First-principles data

compound	space group	system	functional	remark	result
SiO2 on (001) silicon (model 3)	-	regular Si-Si bond with added 2 H (charge 0; 0.6 Å into the Si from the interface; nearest its centre are Si at 1.4 Å, O at 1.5 Å and O at 1.6 Å) in a stack	PBEsol on HSE06 geometries	atoms' shifts narrowly missed their lab check; one small model of the interface; atoms move off their sites; a lower structure may be missing	initial-state Si 2p binding-energy shift caused by the defect (one atom 3.1 Å from the defect's centre) -0.52 eV; initial-state Si 2p binding-energy shift caused by the defect (one atom 3.2 Å from the defect's centre) 0.00 eV; initial-state Si 2p binding-energy shift caused by the defect (one atom 3.6 Å from the defect's centre, the lower in value of 2 sorts there) 0.11 eV; initial-state Si 2p binding-energy shift caused by the defect (one atom 3.6 Å from the defect's centre, the higher in value of 2 sorts there) 0.55 eV; initial-state Si 2p binding-energy shift caused by the defect (one atom 3.9 Å from the defect's centre, the lower in value of 2 sorts there) -0.04 eV; initial-state Si 2p binding-energy shift caused by the defect (one atom 3.9 Å from the defect's centre, the higher in value of 2 sorts there) 0.17 eV
Cu(111)/Ir(111) interface between fcc Cu and fcc Ir	-	from bottom to top, interface supercell of 16:13 surface cells, strain no more than 1.6%, close-packed rows 14° off those of the crystal before	r²SCAN	an idealized interface	interlayer spacing (between the lower Cu and the upper Ir) 2.26 Å; shortest Cu-Ir distance (between the lower Cu and the upper Ir) 2.46 Å
*PF2 → *PF + *F on the Ni/Si-terminated NiSi(111) facet	-	-	rev-vdW-DF2	not checked against measurements	reaction energy (each species adsorbed separately) -1.45 eV
OH-terminated amorphous Al2O3 (7.2 OH nm⁻²)	-	C atom (in C2H5Zn; bonded to 2 H, C and Zn) of reacted ZnEt2 (split into C2H5Zn (on O) and C2H5 (on Al)), adsorbed at a surface density of 0.45 × 10¹⁴ per cm²	PBEsol ΔSCF on r²SCAN+rVV10 geometries	its lab check passed, but had no case like this; one small patch, and a learned potential made the glass; the surface is metastable, as it has a lower form; other products may be lower	core-level C 1s binding energy (from the vacuum level of the adsorbate-free surface, calibrated to one measured line) 288.65 eV
amorphous SiO2 surface with an OH density of 4.1 nm⁻²	-	reaction O-H* + MoCp2H2 → O-MoH(C5H5)2* + H2 (MoCp2H2 = bis(cyclopentadienyl)dihydridomolybdenum), 1.45 nm² surface unit cell	ωB97M-V//r²SCAN+rVV10	r2SCAN+rVV10 missed its lab check on barriers; a higher saddle may lie on the way; one patch of a glass that a learned potential made; the adsorbed and transition states count from slightly different forms of the surface; the reference surface relaxed to a lower form; the slab has a lower form; the surface rearranged as it relaxed	activation barrier (from the adsorbed state) 1.51 eV
HfCp(NMe2)3 adsorbed on bare TiN(111), ending in Ti	-	0.68 intact molecules per nm²	r²SCAN+rVV10	this method missed its lab check; partly dissociated, with a bond stretched by over 18%; the slab's magnetism is unchecked; the slab's magnetism is probably much exaggerated; at best metastable, as a reacted form is lower in r2SCAN+rVV10	adsorption energy (negative if bound) -3.38 eV
amorphous In-Ga-Zn oxide (In:Ga:Zn = 4:1:1)	-	In atom (bonded to 6 O; 3.77 Å from the defect) (the higher in coupling of 2 such) at an O vacancy (charge +2; the missing O was bonded to 2 In, 1 Ga and 1 Zn; nearest metals Ga at 2.3 Å, In at 2.3 Å, In at 2.5 Å, Zn at 2.7 Å and In at 3.6 Å)	LAK on r²SCAN geometries	such values missed their lab check, which had only other elements; a learned potential made the glass; includes a lasting rearrangement of the glass	quadrupole coupling C_Q of ¹¹⁵In 279 MHz
gaseous SnH3(OH)	-	name: trihydrido(hydroxo)tin	r²SCAN-D4//ωB97X-D3(BJ)	not checked against measurements	vertical ionization energy 10.35 eV; adiabatic ionization energy 10.12 eV
a-InGaZnO4 model prepared by cooling at 3 K/ps	-	Ga atom (bonded to 4 O; 2.64 Å from the defect) at interstitial H (charge -1; as H on metal; nearest metals Ga at 1.6 Å, Zn at 1.8 Å, Zn at 2.5 Å, Ga at 2.6 Å and Zn at 2.7 Å)	LAK on r²SCAN geometries	such values missed their lab check; a learned potential made the glass; usually not the lowest form at this charge	quadrupole coupling C_Q of ⁷¹Ga 23.5 MHz
Bi-substituted InAs (F-43m, 3.12% Bi occupancy on the As site, 5.6×10²⁰ cm⁻³)	-	ordered neutral dopants, r2SCAN+rVV10 lattice parameters of the pristine host, spin-orbit coupling neglected	LAK on r²SCAN geometries	not checked against measurements	band velocity relative to the undoped band's (corrected for the array's band folding, conduction band, at the level that one electron per dopant would reach) 1.01; spectral weight kept by the unfolded band (conduction band, at the level that one electron per dopant would reach) 97 %; share of the band on Bi (conduction band, at the level that one electron per dopant would reach) 1.2 %; share of the band on the replaced atom before doping (conduction band, at the level that one electron per dopant would reach) 1.2 %
organosilica glass (SiCOH) with Si:CH3 = 3:1 (model composition Si30C10O55H30)	-	reaction Si-O + H2 → Si-H + H-O of one molecule with one Si-O bond, one site selected for low final-state energy, d(Si–O) = 1.63 Å, ∠Si–O–Si = 145°, attacked Si with 3 O and 1 C neighbors, leaving O with 2 Si	r²SCAN+rVV10	not checked against measurements; the glass is a bond-switching model	energy of the molecule beside the bond before it reacts (relative to the free gas and the empty glass) -0.05 eV
O site occupied by F in a stack of amorphous HfO2 between two TiN(001) contacts with an extra 5.2 O per nm²	-	interface #1, 1.9 Å from the electrode's outermost atomic layer, first shell of 1 Hf and 1 Ti, 8.6×10¹³/cm²	GGA-PBEsol	one site in one model; not checked against measurements	formation energy at the electrode's Fermi level (against F2 molecules and O2 molecules) -1.04 eV
Zr at the Σ3 (112)[1-10] symmetric tilt grain boundary of bcc Mo	-	segregation site: most compressed Mo, boundary area per solute atom = 0.73 nm²	r²SCAN	this method missed its lab check	segregation energy from a substitutional site in bulk Mo (negative if bound) 0.12 eV
hydroxylated monoclinic HfO2(-111) surface (2.3 terminal OH/nm², 2.3 bridging OH/nm²)	-	F atom (bonded to Si; one of 2 alike) of intact adsorbed SiF4, adsorbed at a surface density of 0.76 × 10¹⁴ per cm²	r²SCAN ΔSCF on r²SCAN+rVV10 geometries	not checked against measurements	core-level F 1s binding-energy shift (relative to F bonded to Si in gaseous SiF4) -4.04 eV; initial-state part of the F 1s shift (relative to F bonded to Si in gaseous SiF4) -2.64 eV; final-state (screening) part of the F 1s shift (relative to F bonded to Si in gaseous SiF4) -1.40 eV
gaseous BiOF⁺	-	doublet, cation of: fluorooxobismuth	ωB97X-D3(BJ)	-	Hirshfeld charge on the Bi atom 1.27 e; Hirshfeld charge on the O atom -0.09 e; Hirshfeld charge on the F atom -0.18 e; Hirshfeld spin population on the Bi atom -0.01; Hirshfeld spin population on the O atom 0.99; Hirshfeld spin population on the F atom 0.02
alpha-SV3	-	r2SCAN-optimized geometry	r²SCAN	-	ballistic conductance per area (across the (001) plane) 0.426 ×10¹⁵ S/m²; ballistic conductance per area (across the (100) plane) 0.306 ×10¹⁵ S/m²; ballistic conductance per area (across the (110) plane) 0.309 ×10¹⁵ S/m²; ballistic conductance per area (across the (101) plane) 0.410 ×10¹⁵ S/m²; ballistic conductance per area (across the (111) plane) 0.397 ×10¹⁵ S/m²
4H-silicon carbide	P6_3mc	C–O defect pair (C_{i}–O_{i}), 4H stacking, Q = +1 e, electron spin 1/2, symmetry ≈ Cs	PBEsol on HSE06 geometries	-	net spin on all the C atoms 0.74 electrons; net spin on all the O atoms 0.01 electrons; net spin on all the Si atoms 0.26 electrons
the gas-phase ligand exchange SiHCl3 + SiH2Cl2 → SiCl4 + SiH3Cl	-	-	r²SCAN-D4//ωB97X-D3(BJ)	not checked against measurements	activation enthalpy at 298 K (from separated reactants, singlet path) 175.3 kJ/mol
tungsten disilicide	-	surface step with line direction [1-11] on the (110) plane, C11b structure, unreconstructed, one layer high, from the vicinal (2 1 -1) surface with terraces 5.9 Å wide, lowest-energy edge termination in PBEsol at midway chemical potentials, whose least coordinated atom is Si with 5 neighbours, stoichiometric	LDA on rescaled PBEsol geometries	such dipoles came out smaller than the few measured ones	step dipole moment per period (positive if it lowers the work function) -0.175 D
gaseous tris(diethylamido)aluminium (Al(NEt2)3)	-	C atom (bonded to 3 H and C; one of 6 alike), one molecule in free space	r²SCAN ΔSCF on r²SCAN+rVV10 geometries	its lab check passed, but lacked some of these elements	core-level C 1s binding energy (from the vacuum level, calibrated to one measured line) 290.09 eV; core-level C 1s binding-energy shift (relative to C bonded to 4 H in gaseous CH4) -0.75 eV; initial-state part of the C 1s shift (relative to C bonded to 4 H in gaseous CH4) 0.09 eV; final-state (screening) part of the C 1s shift (relative to C bonded to 4 H in gaseous CH4) -0.84 eV
amorphous Ga-Zn oxide (Ga:Zn = 1:1)	-	H that isn't a hydroxyl's at an O vacancy holding one H (charge 0; with one electron trapped on metals)	HSE06 on r²SCAN geometries	not checked against measurements; a learned potential made the glass; such forms are almost never the stable ones; some sites may ionize in a larger cell	isotropic ¹H hyperfine coupling (mean over the 5 sites where it's bonded to 2 Zn) 26 MHz
gas-phase DEA reaction BBr3(CO) + e⁻ → BBr2(CO)⁻ + Br	-	-	ωB97M-V//ωB97X-D3(BJ)	not checked against measurements	thermochemical threshold energy at 0 K 0.90 eV
breaking of the Si-O bond in a cluster model of SiO2, Si(OSiH3)2F-OSiH3, on reaction with NH3 in the aqueous phase	-	with 3 extra explicit water molecules and 1 M etchant, via an associative route other than the lowest route identified	r²SCAN-D4/SMD//B3LYP-D4	this method missed its lab check; the vibrations don't confirm a saddle	Gibbs energy barrier at 25 °C (largest rise from the reactants or any minimum reached first) 67.0 kJ/mol
amorphous In-Ga-Zn oxide (In:Ga:Zn = 1:3:2)	-	O atom (bonded to 3 In and 1 Zn; 3.20 Å from the defect) at an O vacancy (charge 0; the missing O was bonded to 1 In and 2 Ga; nearest metals Ga at 1.5 Å, Ga at 1.6 Å, In at 2.7 Å, Zn at 3.3 Å and In at 3.5 Å)	LAK on r²SCAN geometries	such values missed their lab check; a learned potential made the glass	quadrupole coupling C_Q of ¹⁷O -2.64 MHz
TiP-type AsHf	-	r2SCAN-optimized geometry	HSE06 + Boltzmann transport with a constant mean free path	not checked against measurements	transverse orbital magnetoresistance Δρ/ρ (averaged over three axes, with field times mean free path at 100 T nm) 4.9 %; transverse orbital magnetoresistance Δρ/ρ (averaged over three axes, with field times mean free path at 1000 T nm) 130 %; longitudinal orbital magnetoresistance Δρ/ρ (averaged over three axes, with field times mean free path at 100 T nm) 2.8 %; longitudinal orbital magnetoresistance Δρ/ρ (averaged over three axes, with field times mean free path at 1000 T nm) 41 %
the gas-phase reaction NbCl5(NMe3) → NbCl5 + NMe3	-	-	r²SCAN-D4//PBE0-D3(BJ)	not checked against measurements	bond dissociation enthalpy at 298 K 82.8 kJ/mol
atomic chlorine on the bare germanium (100) surface with p(2×2) tilted dimers	-	adsorbate surface density 0.78 × 10¹⁸ m⁻²	r²SCAN+rVV10	-	net Bader charge on the adsorbate -0.58 e; vacuum level shift on adsorption 0.28 eV; magnitude of the adsorbate's Hirshfeld spin moment 0.00 μB
freestanding (011)-oriented Hf0.5Zr0.5O2 thin film 6 cation layers thick, cut from the ferroelectric orthorhombic Pca2_1 phase	-	spontaneous polarization along c, Hf and Zr on alternating atomic planes, 1 F⁻ per 37 Å² added at the positive surface with an equal number of O exchanged for F at the negative one	r²SCAN+rVV10	not checked against measurements	spacing between cation layers 1 and 2 (counted from the polarization's positive face) 1.390 Å; spacing between cation layers 2 and 3 (counted from the polarization's positive face) 1.988 Å; spacing between cation layers 3 and 4 (counted from the polarization's positive face) 1.721 Å; spacing between cation layers 4 and 5 (counted from the polarization's positive face) 1.887 Å; spacing between cation layers 5 and 6 (counted from the polarization's positive face) 1.604 Å
tetragonal (P42/nmc) phase of HfO2 doped with Ba on 3.12% of cation sites, with 1.56% of the O sites vacant for charge compensation	-	film constrained in plane to the (111) net of the polar phase, biaxially strained by +2%, own lowest-energy orientation, alloy modeled by one Hf31BaO63 SQS	r²SCAN+rVV10	the tetragonal cell is distorted, and is tetragonal only on average	density 10.254 g/cm³; effective polar phonon frequency 217 cm-1
rutile titanium dioxide	-	Ag-on-Ti substitution (Ag_{Ti}), μ_tot(q = -1) = 0 μB, μ_tot(q = -2) = 1 μB, q = -2 in a metastable atomic configuration	HSE06 + one-dimensional multiphonon theory	the spin is unsure; a lower electronic state was found; depends on the cell's size; the host also self-traps holes; other routes probably dominate; such values missed their lab check badly, and real capture can be far faster	direct multiphonon capture cross-section at 300 K (hole capture at charge -2) 3.3e-17 cm²; direct multiphonon capture cross-section at 150 K (hole capture at charge -2) 5.4e-17 cm²; direct multiphonon capture cross-section at 450 K (hole capture at charge -2) 2.5e-17 cm²; direct multiphonon capture coefficient at 300 K (hole capture at charge -2) 2.4e-10 cm³/s; activation energy of the capture cross-section near 300 K (hole capture at charge -2) -0.02 eV
gas-phase protolysis Rh(acac)(cod) + HCl → Rh(cod)Cl + Hacac	-	Hacac: acetylacetone (enol), acac: acetylacetonate, cod: 1,5-cyclooctadiene	PBE0-D3(BJ)//ωB97X-D3(BJ)	the same calculation in ωB97M-V missed its lab check on transition metals' reaction enthalpies	reaction enthalpy at 298 K 38.5 kJ/mol
dissociation of gaseous CHF2CF2⁺ into C2F4 and H⁺	-	parent molecule: 1,1,2,2-tetrafluoroethyl radical	ωB97M-V//ωB97X-D3(BJ)	not checked against measurements	dissociation energy at 0 K 6.75 eV